{"compound": "α-cristobalite SiO2(101) with 4.9 single silanols per nm²", "system": "reaction O-SiH3* + MeNH2 → O-SiH2(NHMe)* + H2 (co-reactant's ligand exchange; following O-H* + SiH3(NiPr2) → O-SiH3* + HNiPr2; the grafted Si is bonded to one O of the surface), 1.63 nm² cell", "method": "transition-state theory on HSE06-D3(BJ)//r2SCAN+rVV10 with a CCSD(T) cluster correction", "remark": "r2SCAN+rVV10 missed its lab check on barriers; a higher saddle may lie on the way", "log10 of the rate constant of crossing the barrier in s⁻¹ (from the adsorbed state, 300 °C)": -2.7, "log10 of the rate constant of crossing the barrier in s⁻¹ (from the adsorbed state, 400 °C)": -0.8}